{"compound": "PtSnTiS6", "space_group": "R3", "system": "+2.4% biaxial strain parallel to (0001), zero out-of-plane strain", "method": "DFT-LDA", "mean in-plane stress, positive in tension [GPa]": 3.280}
{"compound": "Ag2Au", "space_group": "I4/mmm", "method": "DFT (PBEsol)", "lowest optical phonon at the zone centre (negative if imaginary) [cm⁻¹]": 83.99}
{"compound": "ZnMgO2", "space_group": "R3m", "system": "[11-20] axis strained uniaxially by -3%", "method": "DFT (r2SCAN)", "mean lattice thermal conductivity at 300 K [W/(m K)]": 43.71, "lattice thermal conductivity across the c axis at 300 K [W/(m K)]": 49.47, "lattice thermal conductivity along the c axis at 300 K [W/(m K)]": 32.20, "mean lattice thermal conductivity at 300 K with a single isotope of each element [W/(m K)]": 47.71}
{"compound": "B2 MgAu", "space_group": "Pm-3m", "system": "+2.25% biaxial strain parallel to (001), zero out-of-plane strain", "method": "hybrid DFT (HSE06)", "density of states within about 0.2 eV of the Fermi level [states/eV per atom]": 0.255, "mean Fermi velocity [10⁵ m/s]": 15.27, "energy relative to the unstrained cell [meV/atom]": 10.00, "mean in-plane stress, positive in tension [GPa]": 3.929}